DFT results

According to r²SCAN+U, Pr3MoO7 (space group P2_12_12_1, no. 19) has a hole mass along the b-axis of 3.0 mₑ and a m*_h,a of 16 mₑ.
At the r²SCAN+rVV10 level, C14H16N2S (space group P-1, no. 2) shows a hole effective mass at 14° from the b axis of 3.3 mₑ and an effective hole mass along a direction 16° from the a axis of 6.5 mₑ.
According to DFT-r2SCAN, KLiCu2Se2 (space group P-3m1, no. 164) has a m_h* (ab plane) of 0.36 mₑ and a hole effective mass along [001] of 7.8 mₑ.
According to DFT-r2SCAN, Ag2C2O5 (space group P1, no. 1) has a hole effective mass m_h* at 6° to the [1−10] axis of 1.7 mₑ, a hole effective mass m_h* at 28° to the [110] axis of 3.1 mₑ and a m* of holes at 12° from the normal to (001) of 18 mₑ.
At the r²SCAN+rVV10 level, RbDyZnTe3 (space group Cmcm, no. 63) shows a m*_h,a of 0.18 mₑ, a hole effective mass along [001] of 1.5 mₑ and a hole mass along the b-axis of 1.9 mₑ.
At the r²SCAN+rVV10 level, K5AsS4F2 (space group Amm2, no. 38) shows a hole mass along the b-axis of 1.8 mₑ and a hole effective mass along [001] of 5.7 mₑ.
At the DFT-r2SCAN level, CsCu3TiS4 (space group P2_1/m, no. 11) shows a hole mass along the b-axis of 0.80 mₑ, an effective hole mass along a direction 2° from the a axis of 1.0 mₑ and a m* of holes at 2° from the normal to (001) of 25 mₑ.
At the DFT-r2SCAN level, CaVSbO6 (space group P-31c, no. 163) shows a m_h* (ab plane) of 5.8 mₑ and a hole effective mass along [001] of 4.5 mₑ.
According to r²SCAN+U, PbFe3(PO4)(SO4)(OH)6 (space group R3m) has a m_h* (ab plane) of 6.7 mₑ and a hole effective mass along [001] of 20 mₑ.
According to r²SCAN+rVV10, Ba3SeS2 (space group C2/c, no. 15) has a hole effective mass at 5° from the normal to the bc plane of 0.92 mₑ, a hole mass along the b-axis of 0.95 mₑ and a hole eff. mass (5° from c) of 0.98 mₑ.
At the r²SCAN+rVV10 level, Cs3YPu2Se6 (space group C2/m, no. 12) shows a hole mass along the b-axis of 46 mₑ.
At the r²SCAN+U level, Ba6Mn5O15 (space group R32, no. 155) shows a hole effective mass along [001] of 17 mₑ.
According to r²SCAN+rVV10, C16H16Ag2F6N2O6S4 (space group P-1) has an effective hole mass along a direction 9° from the a axis of 4.9 mₑ, a hole effective mass at 8° from the b axis of 7.4 mₑ and a m* of holes at 4° from the normal to (001) of 42 mₑ.
At the DFT-r2SCAN level, BaCd(SeO3)2 (space group Pnma, no. 62) shows a m*_h,a of 1.3 mₑ, a hole effective mass along [001] of 3.7 mₑ and a hole mass along the b-axis of 14 mₑ.
According to DFT-r2SCAN, NiIn10S10 (space group Pbam, no. 55) has a hole effective mass along [001] of 0.22 mₑ, a m*_h,a of 1.2 mₑ and a hole mass along the b-axis of 1.8 mₑ.
At the r²SCAN+U level, CoFeO(PO4) (space group Pnma, no. 62) shows a hole mass along the b-axis of 4.1 mₑ, a m*_h,a of 12 mₑ and a hole effective mass along [001] of 16 mₑ.
According to r²SCAN+rVV10, C8H12CdN8O4 (space group P21/c) has a m*_h,a of 1.6 mₑ.
According to DFT-r2SCAN, Ge2ON2 (space group Imm2, no. 44) has a hole effective mass along [001] of 0.93 mₑ, a m*_h,a of 2.3 mₑ and a hole mass along the b-axis of 2.7 mₑ.
According to DFT-r2SCAN, MgMn2S4 (space group I4_1/amd, no. 141) has a m_h* (ab plane) of 2.2 mₑ and a hole effective mass along [001] of 0.46 mₑ.
At the r²SCAN+rVV10 level, C5H5CdIN6O (space group P2_1/c, no. 14) shows a hole mass along the b-axis of 6.5 mₑ.
According to DFT-r2SCAN, ordered Sc0.25Al0.75N (space group Cm, no. 8) has a hole eff. mass (4° from c) of 1.9 mₑ, a hole mass along the b-axis of 5.7 mₑ and a hole effective mass at 4° from the normal to the bc plane of 21 mₑ.
At the DFT-r2SCAN level, BaGeReO6 (space group P312) shows a m_h* (ab plane) of 2.4 mₑ and a hole effective mass along [001] of 13 mₑ.
At the r²SCAN+rVV10 level, Rb2MgPu2S6 (space group C2/m, no. 12) shows an effective hole mass along a direction 4° from the a axis of 1.7 mₑ, a hole mass along the b-axis of 4.2 mₑ and a m* of holes at 4° from the normal to (001) of 16 mₑ.
According to r²SCAN+U, Ca8Mn5Ti3O24 (space group P4/mmm, no. 123) has a m_h* (ab plane) of 1.1 mₑ and a hole effective mass along [001] of 12 mₑ.